Simulation summary

- InGaZnO4 (amorphous), In atom (bonded to 5 O and 1 H; to 5 O without the defect; 1.93 Å from the defect) at interstitial H (charge -1; as H on metal; nearest metals Zn at 1.6 Å, In at 1.9 Å, Zn at 2.6 Å, Ga at 3.0 Å and In at 3.3 Å): LAK on r²SCAN geometries (remark: such values missed their lab check, which had only other elements; a learned potential made the glass; usually not the lowest form at this charge) quadrupole coupling constant C_Q of ¹¹⁵In -118 MHz
- amorphous In-Ga oxide (In:Ga = 3:1), In atom (bonded to 5 O at 2.08 to 2.19 Å), defect-free, quenched sample 1: LAK on r²SCAN geometries (remark: such values missed their lab check, which had only other elements; a learned potential made the glass) quadrupole coupling constant C_Q of ¹¹⁵In -155 MHz
- In2O3 (amorphous), In atom (bonded to 5 O at 2.04 to 2.36 Å), defect-free, quenched sample 1: HSE06 on r²SCAN geometries (remark: such values missed their lab check, which had only other elements; a learned potential made the glass) quadrupole coupling constant C_Q of ¹¹⁵In -299 MHz
- amorphous In-Ga-Zn oxide (In:Ga:Zn = 3:1:2), In atom (bonded to 6 O; 2.92 Å from the defect) at interstitial H (charge +1; as a hydroxyl; nearest metals Zn at 2.5 Å, Ga at 2.5 Å, In at 2.6 Å, In at 2.8 Å and In at 2.9 Å): HSE06 on r²SCAN geometries (remark: such values missed their lab check, which had only other elements; a learned potential made the glass; the sign means little, as η is near 1) quadrupole coupling constant C_Q of ¹¹⁵In 166 MHz
- amorphous In-Ga-O with In:Ga = 1:1, In atom (bonded to 5 O; 2.97 Å from the defect) at interstitial H (charge -1; as a hydroxyl; nearest metals In at 2.7 Å, In at 2.7 Å, Ga at 2.9 Å, In at 3.0 Å and In at 3.0 Å): LAK on r²SCAN geometries (remark: such values missed their lab check, which had only other elements; a learned potential made the glass; metals trap two of the electrons, and in HSE06 such forms are almost never as stable as charge +1) quadrupole coupling constant C_Q of ¹¹⁵In 286 MHz
- amorphous In-Ga-Zn oxide (In:Ga:Zn = 5:1:3), In atom (bonded to 6 O at 2.17 to 2.49 Å), defect-free, quenched sample 2: r²SCAN with semicore states (remark: such values missed their lab check, which had only other elements; a learned potential made the glass) quadrupole coupling constant C_Q of ¹¹⁵In 232 MHz
- a-In–Ga–Zn–O with cation ratio In:Ga:Zn = 2:1:1, In atom (bonded to 6 O at 2.04 to 2.34 Å), defect-free, quenched sample 4: HSE06 on r²SCAN geometries (remark: such values missed their lab check, which had only other elements; a learned potential made the glass; the sign means little, as η is near 1) quadrupole coupling constant C_Q of ¹¹⁵In 164 MHz
- amorphous In-Ga-Zn oxide (In:Ga:Zn = 4:1:1), In atom (bonded to 5 O; 3.90 Å from the defect) at an O vacancy (charge +2; the missing O was bonded to 3 In and 1 Zn; nearest metals In at 2.4 Å, In at 2.6 Å, Zn at 2.6 Å, In at 2.7 Å and In at 3.3 Å): LAK on r²SCAN geometries (remark: such values missed their lab check, which had only other elements; a learned potential made the glass; the sign means little, as η is near 1) quadrupole coupling constant C_Q of ¹¹⁵In -141 MHz
- amorphous In-Zn oxide (In:Zn = 5:1), In atom (bonded to 5 O; to 6 O without the defect; 2.50 Å from the defect) at an O vacancy holding one H (charge +1; as H on metal; the missing O was bonded to 4 In; nearest metals In at 2.2 Å, In at 2.3 Å, In at 2.5 Å, In at 2.7 Å and Zn at 2.9 Å): LAK on r²SCAN geometries (remark: such values missed their lab check, which had only other elements; a learned potential made the glass; the sign means little, as η is near 1) quadrupole coupling constant C_Q of ¹¹⁵In -232 MHz
- amorphous In-Ga-Zn oxide (In:Ga:Zn = 2:1:2), In atom (bonded to 5 O; to 6 O without the defect; 3.16 Å from the defect) at an O vacancy (charge 0; the missing O was bonded to 2 Ga and 1 Zn; nearest metals Ga at 1.4 Å, Ga at 1.7 Å, Zn at 2.0 Å, Zn at 3.0 Å and In at 3.2 Å): LAK on r²SCAN geometries (remark: such values missed their lab check, which had only other elements; a learned potential made the glass) quadrupole coupling constant C_Q of ¹¹⁵In -275 MHz
- a-In–Ga–Zn–O with cation ratio In:Ga:Zn = 3:1:1, In atom (bonded to 6 O; 2.67 Å from the defect) at interstitial H (charge -1; as a hydroxyl; nearest metals In at 2.7 Å, In at 2.8 Å, In at 2.9 Å, Ga at 2.9 Å and Zn at 3.1 Å): HSE06 on r²SCAN geometries (remark: such values missed their lab check, which had only other elements; a learned potential made the glass; it may ionize in a larger cell; metals trap two of the electrons, and in HSE06 such forms are almost never as stable as charge +1; includes a lasting rearrangement of the glass) quadrupole coupling constant C_Q of ¹¹⁵In 254 MHz
- a-In–Ga–Zn–O with cation ratio In:Ga:Zn = 2:2:1, In atom (with a share of the trapped electrons; neighbours O at 2.11, 2.16 and 2.34 Å; nearest metal Ga at 2.65 Å; 2.75 Å from the defect) at interstitial H (charge -1; as a hydroxyl; nearest metals Ga at 2.3 Å, In at 2.5 Å, In at 2.7 Å, In at 2.9 Å and Zn at 3.2 Å): HSE06 on r²SCAN geometries (remark: such values missed their lab check, which had only other elements; a learned potential made the glass; metals trap two of the electrons, and in HSE06 such forms are almost never as stable as charge +1; the sign means little, as η is near 1) quadrupole coupling constant C_Q of ¹¹⁵In 352 MHz, quadrupole asymmetry parameter η 0.95
- amorphous In-Zn-O with In:Zn = 2:1, In atom (bonded to 6 O at 2.09 to 2.41 Å), defect-free, quenched sample 2: HSE06 on r²SCAN geometries (remark: such values missed their lab check, which had only other elements; a learned potential made the glass) quadrupole coupling constant C_Q of ¹¹⁵In -323 MHz
- a-In–Ga–Zn–O with cation ratio In:Ga:Zn = 5:1:6, In atom (bonded to 5 O; 3.95 Å from the defect) at interstitial H (charge +1; as a hydroxyl; nearest metals Zn at 2.4 Å, Zn at 2.4 Å, In at 2.5 Å, Zn at 2.8 Å and In at 2.9 Å): LAK on r²SCAN geometries (remark: such values missed their lab check, which had only other elements; a learned potential made the glass) quadrupole coupling constant C_Q of ¹¹⁵In 191 MHz
- a-In–Ga–Zn–O with cation ratio In:Ga:Zn = 4:2:3, In atom (bonded to 5 O; 3.83 Å from the defect) at an O vacancy holding one H (charge +1; as H on metal; the missing O was bonded to 3 In; nearest metals In at 2.0 Å, In at 2.5 Å, Zn at 2.8 Å, In at 2.9 Å and In at 3.3 Å): LAK on r²SCAN geometries (remark: such values missed their lab check, which had only other elements; a learned potential made the glass) quadrupole coupling constant C_Q of ¹¹⁵In 350 MHz
- a-In–Ga–Zn–O with cation ratio In:Ga:Zn = 2:1:3, In atom (neighbours O at 2.10, 2.14, 2.17, 2.21, 2.29 and 2.51 Å; nearest metal Zn at 2.90 Å; 2.34 Å from the defect) at interstitial H (charge +1; as a hydroxyl; nearest metals Zn at 2.3 Å, In at 2.3 Å, Zn at 2.4 Å, Ga at 2.7 Å and Zn at 3.0 Å): r2SCAN (remark: such values missed their lab check, which had only other elements; a learned potential made the glass) quadrupole coupling constant C_Q of ¹¹⁵In -260 MHz, quadrupole asymmetry parameter η 0.19